Calculations on polar orthorhombic (Pca21) ZrO2 with Mg on 3.12% of the cation sites and Mo on 3.12% of the cation sites (stress-free, one quasi-random Zr30MgMoO64 cell, uniform polarization reversal with the polar and spacer layers swapping roles) with r2SCAN+rVV10 (remark: not checked against measurements; the band's highest image may be no saddle; another path to the same state is lower) yield a switching barrier of 87.5 meV per formula unit.
With HSE06 on r2SCAN+rVV10 geometries, we obtain for polar orthorhombic (Pca21) HfO2 with Y on 6.25% of the cation sites and compensating vacancies on 1.56% of the O sites ((111) film, in-plane biaxial strain 0%, a single quasi-random Hf30Y2O63 configuration, best (lowest) unconstrained path found for reversing P in 32 f.u.) (remark: not checked against measurements) a switching barrier of 41.2 meV per formula unit.
With PBEsol, we obtain for w-AlN:Fe with Fe at 8.33% of cation sites (stress-free, single Al44Fe4N48 special quasirandom structure, lowest-barrier path found without constraints for polarization reversal in 48 formula units) (remark: not checked against measurements) a switching barrier of 89.4 meV per formula unit.
Calculations on wurtzite AlN with Mg on 16.7% of the cation sites and Sn on 16.7% of the cation sites (stress-free, one quasi-random Al32Mg8Sn8N48 cell, lowest unconstrained path found for polarization reversal in 48 formula units) with LDA (remark: not checked against measurements) yield a switching barrier of 73.8 meV per formula unit.
Calculations on polar orthorhombic (Pca21) Hf0.5Zr0.5O2 with Sc on 9.38% of the cation sites and V on 9.38% of the cation sites (stress-free, one quasi-random Hf13Zr13Sc3V3O64 cell, uniform polarization reversal through the tetragonal structure) with HSE06 on r2SCAN+rVV10 geometries (remark: not checked against measurements) yield a switching barrier of 35.3 meV per formula unit.
Calculations on gallium- and lanthanum-codoped wurtzite AlN, with 16.7% and 16.7% of cation sites occupied, respectively (zero stress, one Al32Ga8La8N48 SQS supercell, coherent switching path through the planar layered-hexagonal structure) with r2SCAN+rVV10 (remark: not checked against measurements) yield a switching barrier of 344.1 meV per formula unit, an energy of the reversed state relative to the start, with the dopants left in place of 6.3 meV per formula unit and a spontaneous polarization (half the charge switched along c) of 121.7 μC/cm².
Calculations on polar orthorhombic (Pca21) Hf0.5Zr0.5O2 with Er on 6.25% of the cation sites and compensating vacancies on 1.56% of the O sites (Hf15Zr15Er2O63 SQS (one configuration), (001) film strained biaxially by -2%, collective polarization reversal with role reversal of polar and spacer layers) with LDA (remark: not checked against measurements) yield a switching barrier of 43.9 meV per formula unit, an energy of the reversed state relative to the start, with the dopants left in place of 22.8 meV per formula unit and a spontaneous polarization (half the charge switched along c) of 55.8 μC/cm².
With LDA, we obtain for cerium-doped HfO2 in the polar Pca2_1 phase, Ce on 6.25% of cation sites ((001)-oriented film at +3% epitaxial strain, biaxial, one Hf30Ce2O64 special quasirandom structure, uniform switching through the Pbcm phase, oxygen ions passing through the cation planes) (remark: not checked against measurements) a switching barrier of 154.4 meV per formula unit, an energy of the reversed state relative to the start, with the dopants left in place of -0.1 meV per formula unit and a spontaneous polarization (half the charge switched along c) of 71.6 μC/cm².
Calculations on polar orthorhombic HfO2 (No. 29) with La on 12.5% of cation sites, filling adjacent cation planes perpendicular to the b axis one after another, and compensating vacancies on 3.12% of O sites (uniform P → −P switching, polar ↔ spacer layer conversion, unstressed Hf28La4O62 cell) with HSE06 on r2SCAN+rVV10 geometries (remark: not checked against measurements; the band's highest image may be no saddle; may be too low, as this method's own top may lie elsewhere) yield a switching barrier of 33.3 meV per formula unit.
Calculations on polar orthorhombic (Pca21) Hf0.5Zr0.5O2 with Sr on 6.25% of the cation sites and compensating vacancies on 3.12% of the O sites ((001) film, in-plane biaxial strain +2%, a single quasi-random Hf15Zr15Sr2O62 configuration, best (lowest) unconstrained path found for reversing P in 32 f.u.) with r2SCAN (remark: not checked against measurements; the path passes a structure below both polar states) yield a switching barrier of 29.1 meV per formula unit.
Calculations on polar o-ZrO2 co-doped on the cation sublattice with La (12.5%) and Mo (6.25%) (stress-free, single Zr26La4Mo2O64 special quasirandom structure, lowest-barrier path found without constraints for polarization reversal in 32 formula units) with PBEsol (remark: not checked against measurements; the path passes a structure below both polar states; its saddle is one of uniform reversal) yield a switching barrier of 3.6 meV per formula unit.
Calculations on polar orthorhombic (Pca21) HfO2 with La on 6.25% of the cation sites and compensating vacancies on 1.56% of the O sites ((001)-oriented film at 0% epitaxial strain, biaxial, one Hf30La2O63 special quasirandom structure, uniform switching through the Pbcm phase, oxygen ions passing through the cation planes) with PBEsol (remark: not checked against measurements) yield a switching barrier of 155.3 meV per formula unit, an energy of the reversed state relative to the start, with the dopants left in place of 5.1 meV per formula unit and a spontaneous polarization (half the charge switched along c) of 66.7 μC/cm².